First-principles data

Calculations on t-phase ZrO$_{2}$ (space group P42/nmc) with 6.25 cation% Y and 6.25 cation% Nb (fully relaxed Zr$_{28}$Y$_{2}$Nb$_{2}$O$_{64}$ supercell, one special quasi-random structure) with DFT-LDA (remark: the same calculation in r2SCAN+rVV10 missed its lab check) yield a mean static permittivity (at fixed strain) of 37.8, a lowest principal static permittivity (at fixed strain) of 24.5, a middle principal static permittivity (at fixed strain) of 36.8 and a highest principal static permittivity (at fixed strain) of 52.2. With r²SCAN, we obtain for monoclinic P21/c Hf$_{0.5}$Zr$_{0.5}$O$_{2}$ with 3.12% cation-site Ba doping and 1.56% of O sites vacant for charge compensation (coherent with the (111) plane of the polar phase at 0% biaxial strain, in its own most stable orientation, one SQS supercell (Zr$_{16}$Hf$_{15}$BaO$_{63}$)) (remark: not checked against measurements; linear only in small fields) a mean static permittivity (at fixed strain) of 25.7, a static permittivity normal to the film (at fixed strain, with its long axis at about 55° to the film's normal, its twofold axis at about 55° to the film's normal and the normal within its acute angle) of 24.3, a lowest principal static permittivity (at fixed strain) of 17.4, a middle principal static permittivity (at fixed strain) of 24.9 and a highest principal static permittivity (at fixed strain) of 34.8. With GGA-PBEsol, we obtain for tetragonal (P42/nmc) HfO2 with W on 6.25% of the cation sites and compensating vacancies on 3.12% of the cation sites (stress-free, one quasi-random Hf29W2O64 cell) (remark: the same calculation in r2SCAN+rVV10 missed its lab check; the tetragonal cell is distorted, and is tetragonal only on average; the cell is held, and may deform if free) a mean static permittivity (at fixed strain) of 32.0, a lowest principal static permittivity (at fixed strain) of 22.1, a middle principal static permittivity (at fixed strain) of 32.0 and a highest principal static permittivity (at fixed strain) of 41.8. Calculations on polar orthorhombic (Pca21) Hf0.5Zr0.5O2 with Ca on 3.12% of the cation sites and compensating vacancies on 1.56% of the O sites ((111) film at -2% biaxial strain, one quasi-random Zr16Hf15CaO63 cell) with GGA-PBEsol (remark: not checked against measurements) yield a mean static permittivity (at fixed strain) of 23.6, a static permittivity normal to the film (at fixed strain) of 25.2, a mean optical permittivity of 5.27, a static permittivity along the long axis a (at fixed strain) of 20.2, a static permittivity along b (at fixed strain) of 24.7 and a static permittivity along the polar axis c (at fixed strain) of 25.8. With r2SCAN+rVV10, we obtain for polar orthorhombic (space group No. 29) HfO$_{2}$ co-substituted with Al (6.25% of cation sites) and Ce (3.12% of cation sites) plus compensating O-site vacancies (1.56% of O sites) (fully relaxed Hf$_{29}$Al$_{2}$CeO$_{63}$ supercell, one special quasi-random structure) a mean static permittivity (at fixed strain) of 22.5, a static permittivity along the long axis a (at fixed strain) of 19.2, a static permittivity along b (at fixed strain) of 24.0 and a static permittivity along the polar axis c (at fixed strain) of 24.3. With r²SCAN, we obtain for tetragonal P42/nmc ZrO$_{2}$ with Ge substituting 6.25% of the cations (coherent with the (111) plane of the polar phase at -3% biaxial strain, in its own most stable orientation, one SQS supercell (Zr$_{30}$Ge$_{2}$O$_{64}$)) (remark: the same calculation in r2SCAN+rVV10 missed its lab check; the tetragonal cell is distorted, and is tetragonal only on average) a mean static permittivity (at fixed strain) of 28.0, a static permittivity normal to the film (at fixed strain, with its fourfold axis at about 55° to the film's normal) of 27.5, a lowest principal static permittivity (at fixed strain) of 18.0, a middle principal static permittivity (at fixed strain) of 32.8 and a highest principal static permittivity (at fixed strain) of 33.1. Calculations on polar Pca2₁ ZrO$_{2}$ containing Ba on 3.12% of cation sites together with compensating O-site vacancies on 1.56% of O sites ((111) film, ε$_{xx}$ = ε$_{yy}$ = -1%, single SQS cell (Zr$_{31}$BaO$_{63}$)) with r²SCAN (remark: not checked against measurements) yield a mean static permittivity (at fixed strain) of 25.4, a static permittivity normal to the film (at fixed strain) of 26.4, a mean optical permittivity of 5.01, a static permittivity along the long axis a (at fixed strain) of 21.9, a static permittivity along b (at fixed strain) of 26.3 and a static permittivity along the polar axis c (at fixed strain) of 27.9. Calculations on polar Pca2₁ Hf$_{0.5}$Zr$_{0.5}$O$_{2}$ containing Ca on 6.25% of cation sites together with compensating O-site vacancies on 3.12% of O sites ((001) film, ε$_{xx}$ = ε$_{yy}$ = 0%, single SQS cell (Hf$_{15}$Zr$_{15}$Ca$_{2}$O$_{62}$)) with GGA-PBEsol (remark: not checked against measurements) yield a mean static permittivity (at fixed strain) of 24.0, a static permittivity normal to the film (at fixed strain) of 25.9, a mean optical permittivity of 5.17, a static permittivity along the long axis a (at fixed strain) of 21.1, a static permittivity along b (at fixed strain) of 24.9 and a static permittivity along the polar axis c (at fixed strain) of 25.9. Calculations on polar Pca2₁ ZrO$_{2}$ with cation-site fractions of 3.12% Ga and 3.12% Nb (fully relaxed Zr$_{30}$GaNbO$_{64}$ supercell, one special quasi-random structure) with GGA-PBEsol yield a mean static permittivity (at fixed strain) of 27.3, a static permittivity along the long axis a (at fixed strain) of 22.9, a static permittivity along b (at fixed strain) of 29.9 and a static permittivity along the polar axis c (at fixed strain) of 29.0. With r2SCAN+rVV10, we obtain for polar Pca2₁ ZrO$_{2}$ containing Sm on 6.25% of cation sites together with compensating O-site vacancies on 1.56% of O sites (fully relaxed Zr$_{30}$Sm$_{2}$O$_{63}$ supercell, one special quasi-random structure) a mean static permittivity (at fixed strain) of 25.7, a static permittivity along the long axis a (at fixed strain) of 21.5, a static permittivity along b (at fixed strain) of 26.8 and a static permittivity along the polar axis c (at fixed strain) of 28.7. With DFT-LDA, we obtain for a (110) superlattice of rutile TiO2 and SnO2 (1 and 1 cation planes in turn, stress-free, space group Pm, the ideal rutile cell's axes a ≤ b, single domain at 0 K and fixed strain) (remark: the same calculation in r2SCAN+rVV10 missed its lab check; the cell is polar, so this may be a frozen ferroelectric's response; undoped rutile TiO2 comes out much too soft) a mean static permittivity of 54.8, a static permittivity normal to the layers of 23.7, a static permittivity along a of 23.9, a static permittivity along b of 23.9 and a static permittivity along c of 117. Calculations on polar orthorhombic (space group No. 29) Hf$_{0.5}$Zr$_{0.5}$O$_{2}$ co-substituted with La (3.12% of cation sites) and Ga (3.12% of cation sites) plus compensating O-site vacancies (1.56% of O sites) (fully relaxed Hf$_{15}$Zr$_{15}$LaGaO$_{63}$ supercell, one special quasi-random structure) with DFT-LDA yield a mean static permittivity (at fixed strain) of 23.2, a static permittivity along the long axis a (at fixed strain) of 21.0, a static permittivity along b (at fixed strain) of 24.4 and a static permittivity along the polar axis c (at fixed strain) of 24.3. With GGA-PBEsol, we obtain for rutile TiO2 with 2 Sc for Ti and 1 O vacancy in 8 formula units (lowest arrangement found, (101) film clamped to the lattice of MoO2, space group P1, the ideal rutile cell's axes, single domain at 0 K and fixed strain) (remark: the same calculation in r2SCAN+rVV10 missed its lab check; undoped rutile TiO2 comes out much too soft) a mean static permittivity of 45.6, a static permittivity normal to the film of 39.5, a static permittivity along a of 46.2, a static permittivity along b of 49.7 and a static permittivity along c of 40.8. With r²SCAN, we obtain for tetragonal HfO$_{2}$ (P42/nmc) with cation sites 6.25% occupied by Si and O sites 3.12% vacant, uncompensated (fully relaxed Hf$_{30}$Si$_{2}$O$_{62}$ supercell, one special quasi-random structure) (remark: the same calculation in r2SCAN+rVV10 missed its lab check; the tetragonal cell is distorted, and is tetragonal only on average; the cell is held, and may deform if free; functionals disagree widely) a mean static permittivity (at fixed strain) of 85.3, a lowest principal static permittivity (at fixed strain) of 19.5, a middle principal static permittivity (at fixed strain) of 61.6 and a highest principal static permittivity (at fixed strain) of 174.7. Calculations on a perovskite cell of 8 SrHfO$_{3}$ units with 1 of its hafnium atoms replaced by silicon (single-domain R$\bar{3}$ phase at 0 K, strain fixed at the stress-free geometry, pseudocubic a ≤ b ≤ c) with r2SCAN+rVV10 with PBEsol's Born charges and ε∞ (remark: this method missed its lab check) yield a mean static permittivity of 34.3, a static permittivity along a of 34.3, a static permittivity along b of 34.3 and a static permittivity along c of 34.3. With r2SCAN+rVV10, we obtain for polar orthorhombic (space group No. 29) ZrO$_{2}$ co-substituted with Al (6.25% of cation sites) and Ga (6.25% of cation sites) plus compensating O-site vacancies (3.12% of O sites) (fully relaxed Zr$_{28}$Al$_{2}$Ga$_{2}$O$_{62}$ supercell, one special quasi-random structure) (remark: the polar phase is strongly distorted) a mean static permittivity (at fixed strain) of 27.7, a static permittivity along the long axis a (at fixed strain) of 20.5, a static permittivity along b (at fixed strain) of 28.0 and a static permittivity along the polar axis c (at fixed strain) of 34.5.